Computed values

| Compound | System | Method | Remark | k_B T² d ln k_des/dT for molecular desorption at 250 °C [eV] | 150 °C rate constant for desorption as the intact molecule, as log10(k/s⁻¹) | 250 °C rate constant for desorption as the intact molecule, as log10(k/s⁻¹) | 350 °C rate constant for desorption as the intact molecule, as log10(k/s⁻¹) |
|---|---|---|---|---|---|---|---|
| amorphous SiO2 with 4.1 OH per nm² | Mo(CO)6 adsorbed on a full inhibitor layer of pivalic acid (bound by tBuCOOH + OH* → C5H9O2* + H2O; 2.8 per nm²), less one molecule per cell,, 1.45 nm² cell | transition-state theory on rev-vdW-DF2//r2SCAN+rVV10 | not checked against measurements; one patch of a glass that a learned potential made; the slab has a lower form; with estimated vibrations | 0.46 | 10.9 | 12.0 | 12.7 |